At the PBE0 level, Sr on La's site next to Zr on La's site in hexagonal La2O3 in P-3m1 (remark: the host may rearrange around Sr_La–Zr_La(+1)) shows an ε(+/0) − E_v of 1.13 eV.

According to r²SCAN, the (11-20) surface of Ba3AgBiO6 in R-3c (ending in Ba2O2 over Ba) has a surface energy per unit area of 0.70 J/m².

According to HSE06, the RuMg2LiH7(10-10) surface in P63/mmc (outermost layer Mg2H3, subsurface 4 H, from the bulk band edges) has an ionisation energy of 6.00 eV.

At the r²SCAN level, a small electron polaron in Al2SrSb2O7 in R32 shows a self-trapping energy of 0.32 eV, a level position below the CBM of 1.14 eV and a distortion energy E_dist of 0.82 eV.

At the HSE06 level, the (101) surface of Ca7NbSi2N9 in P21/m (ending in N over Ca, from the bulk band edges) shows an ionisation energy of 4.10 eV.

According to r2SCAN with HSE06 band edges, N on S's site in chalcopyrite CuGaS2 in I-42d (remark: further charges may be stable) has a zero-phonon transition energy for electron capture by the q = 0 defect of 1.65 eV, a relaxation energy for electron capture in charge state 0 of 0.15 eV, an average phonon energy for electron capture in charge state 0 of 35 meV, a lower bound to the Huang-Rhys S factor for electron capture at a centre in charge state 0 of 4.4, a classical energy barrier to non-radiative electron capture by the defect in charge state 0 of 3.64 eV and an emission peak energy for radiative electron capture in charge state 0 of 1.50 eV.

According to r²SCAN, a random substitutional alloy of VxSc1−xB2 (x = 0.5) in P6/mmm has an avg. NN spacing (V–B) of 2.38 angstrom and an avg. NN spacing (Sc–B) of 2.43 angstrom.

According to r2SCAN with HSE06 band edges, Hf2Na5F13 in C2/m (remark: only lower bounds) has an n-type pinning energy below the conduction band minimum of 1.08 eV.

According to r²SCAN, the Ir2Nb5Ti(001) surface in P-4m2 (outermost layer a half-occupied layer of Ti, subsurface Nb2Ir) has a mean of the two principal surface stresses (tension positive) of 2.8 N/m.

At the r2SCAN with HSE06 band edges level, tin-site antimony in SnSe2O6 in P21/c shows an ε(+/−) − E_v of 3.25 eV and an E_c − ε(+/−) of 1.70 eV.

According to r²SCAN, hydrogen at an interstitial site paired with magnesium-site boron in MgO has an ε(2+/0) − E_v of 2.46 eV.

According to r2SCAN with HSE06 band edges, antisite silicon on the zinc sublattice in chalcopyrite ZnSiP2 (under the most favorable growth conditions for the defect) has an E_form at the VBM (q = +2) of -1.17 eV, an E_form at the VBM (q = +1) of 0.13 eV, an E_form at the VBM (q = 0) of 2.05 eV, an E_form at the VBM (q = -1) of 4.20 eV and an E_form at the VBM (q = -2) of 6.80 eV.

At the r²SCAN level, CaCu5-type Co5La shows a magnetic moment on the lanthanum atom of -0.26 μ_B.

At the r2SCAN+rVV10 with HSE06 band edges level, tellurium-site fluorine in InAgTeS in Cc (under the most favorable growth conditions for the defect) shows a ΔH_f (E_F = E_VBM + E_g/2) of 1.24 eV.

According to HSE06, the C16H6O8Zn2(110) surface in C2/c (outermost layer O, subsurface O and H, from the bulk band edges) has a conduction band minimum below the vacuum level of 2.73 eV.

According to r²SCAN, the (103) surface of YCu2Ge2 in I4/mmm (ending in Cu over Ge) has a mean of the two principal surface stresses (tension positive) of 0.5 N/m.

At the r2SCAN+rVV10 with HSE06 band edges level, the titanium self-interstitial in α-TiNBr in Pmmn (remark: further charges may be stable) shows a number of unpaired electrons in the +4 charge state of 0.00 and a number of unpaired electrons in the +3 charge state of 1.

At the HSE06 level, AlSCl in Pca21 shows a calculated monolayer band gap of 5.83 eV.

At the r2SCAN with HSE06 band edges level, Li on Mg's site in Ag2MgSnS4 in I-4 (in the growth that favours it most) shows a ΔH_f (E_F = E_VBM + E_g/2) of 0.24 eV.

According to r2SCAN with HSE06 band edges, the germanium self-interstitial in Ca4GeP4 in P42/nmc (remark: further charges may be stable) has a number of unpaired electrons in the +4 charge state of 0.00, a number of unpaired electrons in the +3 charge state of 1 and a number of unpaired electrons in the +2 charge state of 0.00.

At the r2SCAN with HSE06 band edges level, copper at an interstitial site in YF3 in P63/m (remark: further charges may be stable) shows an ε(0/−) − E_v of 8.53 eV and an E_c − ε(0/−) of 1.90 eV.

At the r²SCAN level, silicon-site beryllium in 3C-SiC shows an ε(0/−) − E_v of 0.21 eV and an ε(−/2−) − E_v of 0.91 eV. Experiment gives SiC (6H, P63mc) a defect level above the valence band of 0.6 eV (for Be, acceptor). Experiment gives SiC (phase not stated) a defect level above the valence band of 0.6 eV (for Be, acceptor, second of two levels, simplified model analysis, Hall measurements).

At the DD-RSH-CAM level, a missing fluorine atom in C8H4F3N in P21/c (crystallographic site 4e, x/a = 0.2, y/b = 0.61, z/c = 0.25) shows an ε(+/0) − E_v of 2.27 eV, an E_c − ε(+/0) of 4.42 eV, an ε(0/−) − E_v of 5.59 eV and an E_c − ε(0/−) of 1.10 eV.

According to r2SCAN+rVV10 with HSE06 band edges, bismuth-site lead in Bi2OS2 in P4/nmm (direct coordinates 0.25 0.25 0.63, Wyckoff symbol 2c) (remark: further charges may be stable) has a number of unpaired electrons in the 0 charge state of 1 and a number of unpaired electrons in the -1 charge state of 0.00.

According to r²SCAN, the eta-carbide Fe6W6C(111) surface (outermost layer Fe, subsurface 3 W) has a work function of 4.47 eV.

At the r2SCAN with HSE06 band edges level, antisite bismuth on the silver sublattice in InBi2AgS5 in Cmc21 (under the most favorable growth conditions for the defect) shows an E_form at the VBM (q = +2) of -1.22 eV, an E_form at the VBM (q = +1) of 0.42 eV, an E_form at the VBM (q = 0) of 2.04 eV, an E_form at the VBM (q = -1) of 3.35 eV, an E_form at the VBM (q = -2) of 4.66 eV and an E_form at the VBM (q = -3) of 6.68 eV.

According to r2SCAN+rVV10 with HSE06 band edges, interstitial H in InAl3Sb4 in P-43m (in the growth that favours it most) has an E_form at the VBM (q = +1) of 1.41 eV and an E_form at the VBM (q = -1) of 2.49 eV.

According to r2SCAN+rVV10, a neutral missing antimony atom in InSbS3 in Pnma (under antimony-rich conditions) has a defect formation energy of 3.14 eV.

According to r²SCAN, the (10-11) surface of LaGaN in R-3m (ending in Ga over N) has a work function of 3.68 eV.

At the HSE06 level, C10H12CdN4O4 in P-1 shows a calculated monolayer band gap of 5.04 eV.

At the r²SCAN level, the (001) surface of La2MnAgAs2O2 in P-4m2 (ending in As over MnAg) shows a work function of 5.17 eV.

At the r²SCAN level, the (110) surface of Nd2NCl3 in Pbcn (ending in half a plane of Cl over Cl, from the bulk band edges) (remark: 4f levels left out) shows an ionisation energy of 6.39 eV.